Simulation summary

* LaIr2Al2B (P4/mmm): r2SCAN out-of-plane (c-axis) ρλ product 21.22 10⁻¹⁶ Ω m²
* F6NaRu (R-3), -1% biaxial strain in the (0001) plane: PET-OMat-S (machine-learned potential) (remark: doubtful: it relaxed to a cell whose proportions differ from the given one's by over 8%; without LO-TO splitting) highest Γ-point phonon frequency 632 cm^-1